Calculated properties

formula	symmetry	system	experiment	functional	remark	result
Mg$_{3}$Sr$_{2}$BaO$_{6}$	C2, monoclinic	-	-	GGA-PBEsol	-	hole mass (harmonic mean over directions) 2.845 m_e
VNbHf$_{2}$O$_{8}$F$_{2}$	Cm, monoclinic	-	-	r²SCAN	doubtful	hole mass (harmonic mean over directions) 2.524 m_e
C$_{5}$H$_{10}$N$_{2}$O$_{5}$	C2/c, monoclinic	pressurized to 1 GPa	-	evGW0@r2SCAN	-	calculated smallest direct gap 8.584 eV
Be$_{4}$MgSSe$_{4}$	R3m, rhombohedral	+3% biaxial (10$\bar{1}$0) strain at constant perpendicular cell length	-	EV93	-	hole mass (harmonic mean over directions) 0.670 m_e
CuCo	P4/nmm, tetragonal	pressurized to 10 GPa	-	r²SCAN	-	density 9.520 g/cm³; mean distance to the nearest neighbour 2.436 Å; shortest distance from Cu to another atom 2.474 Å
WNa$_{2}$F$_{6}$	Immm, orthorhombic	-	-	GGA-PBEsol	-	density 5.258 g/cm³; mean distance to the nearest neighbour 2.121 Å; lattice constant a 3.613 Å; lattice constant b 5.362 Å; lattice constant c 11.21 Å; mean distance from the W site to its 8 nearest neighbours 2.075 Å
Sr$_{2}$NaKCl$_{6}$	R3, rhombohedral	uniaxially strained by +0.75% along [11$\bar{2}$0]	-	PBEsol+D3(BJ)	doubtful	hole mass (harmonic mean over directions) 1.775 m_e
Zn$_{6}$S$_{5}$Te	C2, monoclinic	-	-	HSE06@PBE	-	calculated band gap 2.68 eV
Co$_{2}$B	I4/mcm, tetragonal	uniaxially strained by -0.5% along [110]	unstrained Co2B (Al2Cu type, I4/mcm): saturation moment per atom 0.507 μB (bulk magnetic measurements)	SOGGA11	-	net magnetic moment 0.66 μB/atom
C3H20N4Se10	Fmm2	-	-	rVV10	-	mean electron effective mass 0.99 m_e
V$_{2}$W$_{2}$S$_{5}$Te$_{3}$	Pm, monoclinic	(100) plane strained biaxially by -0.75%	-	rev-vdW-DF2	-	volume 20.5 Å³/atom
NaHg2GaS4	I-42m	-	-	GGA-PBEsol	-	volume 24.4 Å³/atom
KMoBr6	R-3m	-	-	HSE06	doubtful: it relaxed to a cell whose proportions differ from the given one's by over 8%	volume 37.4 Å³/atom
CuInCr4Se8	F-43m	spins up-up-down-down	-	HSE06	-	calculated band gap 1.02 eV
Ti$_{2}$MgO$_{4}$	Cmcm, orthorhombic	(001) plane strained biaxially by +1.5%	-	GGA-PBEsol	-	volume 9.8 Å³/atom
NaAlSiO4	I-4	I-4 order with 33% unlike pairs	-	HSE06	-	energy relative to the I-4 order with 100% unlike pairs 92.77 meV/atom